Calculated properties

We ran r2SCAN on a vacant Ge site near the boundary between HfO2 and a Ge(001) substrate (3.2 Å into the Ge from interface 1, the upper (001) face of Ge against HfO2, at a site bonded to 4 Ge) (remark: one site in one model; one charge is only metastable; includes a wider rearrangement of the stack; not converged with the cell's size; an unsure charge correction; the same calculation in HSE06 missed its lab check) and found that its (+1/-1) charge transition level above the Ge VBM is 0.27 eV.
We ran r2SCAN on a Ge dangling bond backed by two Ge and one O, with the dangling-bond Ge swapped for Al, near the GeO2 interface on Ge(001) (0.8 Å into the Ge from interface 1) (remark: one site in one model; one charge is only metastable; the defect moves or rebonds away from this site; a nearby site is lower; a lower state of another sort isn't counted; the same calculation in HSE06 missed its lab check) and found that its (0/-1) charge transition level above the Ge VBM is 0.34 eV.
We ran HISS on an O-vacancy–2H complex near the interface of an Al2O3 overlayer on Ge(001) (0.4 Å into the amorphous Al2O3 from interface 1, the upper (001) face of Ge against Al2O3) (remark: one site in one model; one charge is only metastable; the passivant doesn't stay bonded at the defect; the same calculation in HSE06 missed its lab check) and found that its (0/-1) charge transition level above the Ge VBM is 2.39 eV and its (0/-2) charge transition level above the Ge VBM is 1.76 eV.